Simulation summary

Crystal  Case  Method  Remark  Result
*HCOOH → *CHOH + *O on (CH₃)₃CN*-precovered Mo(321), 3.0 (CH₃)₃CN* nm⁻²  1.67 nm² surface supercell  rev-vdW-DF2  not checked against measurements; the layer rearranges into a lower form than its reference; the layer has a lower arrangement that the search missed; the search may have missed a lower arrangement of the layer  ΔE_rxn (species adsorbed separately) -1.20 eV
the reaction SiH3CH3* → CH3* + SiH3* on Co/Si-terminated CoSi(100) precovered with 1.3 iPr-amd per nm²  1.56 nm² cell, iPr-amd: N,N'-diisopropylacetamidinate  r²SCAN+rVV10//rev-vdW-DF2  not checked against measurements; it may split as it lands; the slab's lower magnetic state isn't used  ΔE_rxn (species adsorbed separately) -0.27 eV
NH₃* → NH₂* + H* step on iridium(111) carrying 2.5 preadsorbed N,N'-dimethylacetamidinate (Me-amd) ligands per nm²  1.61 nm² cell, Me-amd: N,N'-dimethylacetamidinate  optB88-vdW//rev-vdW-DF2  not checked against measurements  ΔE_rxn (species adsorbed separately) 0.20 eV
reaction Si3H8* → SiH3SiH2* + SiH3* on Ni-terminated δ-Ni2Si(100) (axes b < a < c) precovered with 5.7 Cl per nm²  1.05 nm² surface supercell  r²SCAN+rVV10//rev-vdW-DF2  not checked against measurements; an adsorbed state may be short-lived; it may split as it lands; the layer rearranges into a higher form than its reference, and a lower one may exist; an adsorbate has partly split  ΔE_rxn (species adsorbed separately) -1.94 eV
SiH₂Cl* → SiHCl* + H* on the Si/Ti-terminated C54-TiSi₂(131) surface (lattice parameters a < b < c)  -  r²SCAN+rVV10//rev-vdW-DF2  not checked against measurements  ΔE_rxn (species adsorbed separately) -0.26 eV
the reaction SiH2Br* → SiHBr* + H* on Si-terminated Mo5Si3(110)  -  RPBE//rev-vdW-DF2  not checked against measurements  ΔE_rxn (species adsorbed separately) -0.06 eV
OH-terminated α-cristobalite SiO₂(101) with 4.9 OH nm⁻² as single silanols  reaction O-Si(OEt)3* + O → O-Si(OEt)2(OCHMe)* + OH (hydrogen abstraction by a radical; following O-H* + Si(OEt)4 → O-Si(OEt)3* + EtOH; the grafted Si is bonded to one O of the surface), 1.63 nm² surface cell  rev-vdW-DF2//r²SCAN+rVV10  not checked against measurements  E(separated products) − E(separated reactants) -0.34 eV; ΔE_rxn from separated reactants to products still adsorbed on the surface -0.56 eV; desorption energy of the gaseous byproduct 0.22 eV
HfNCl* dissociation to HfCl* and N* on HfN(100) with mixed Hf/N termination  -  RPBE//rev-vdW-DF2  this method puts whole depositions too far uphill  ΔE_rxn (species adsorbed separately) 2.85 eV
the reaction Al(CH3CH(CH2)CH3)(hfac)* → Al(CH3CH(CH2)CH3)* + hfac* on Al/Cu-terminated η2-CuAl(001) (axes b < c < a)  hfac: hexafluoroacetylacetonate  rev-vdW-DF2  this method puts whole depositions too far uphill  ΔE_rxn (species adsorbed separately) 1.25 eV
the reaction AlHF* → AlF* + H* on Al/Ru-terminated RuAl(110)  -  optB88-vdW//rev-vdW-DF2  this method puts whole depositions too far uphill  ΔE_rxn (species adsorbed separately) 0.08 eV
hydroxylated monoclinic ZrO2(-111), with 2.3 terminal OH, 2.3 bridging OH and 2.3 H2O per nm²  reaction O-H* + AlCl3 → O-AlCl2* + HCl (first ligand exchange), 1.33 nm² cell  HSE06-D3(BJ)//r²SCAN+rVV10  not checked against measurements  overall reaction energy at the most favourable site found (isolated reactants → isolated products) -2.31 eV
amorphous SiBCN (hydrogen content 8 at.%, cell composition Si₂₈B₂₄N₅₄C₈H₁₀)  reaction B-C + CH3OH → B-OCH3 + H-C of one molecule with one B-C bond, single site selected for low ETS, d(B–C) = 1.53 Å, attacked B bonded to 2 N + 1 C, leaving C to 2 B + 2 Si at θ = 86°, 113°, 129° from this bond  r²SCAN on r²SCAN+rVV10 geometries  the same calculation in r2SCAN+rVV10 missed its lab check on reaction energies; the glass is a bond-switching model; this glass's gap and easiest reactions may be those of defects  E(product) − E(empty glass) − E(free molecule) -0.03 eV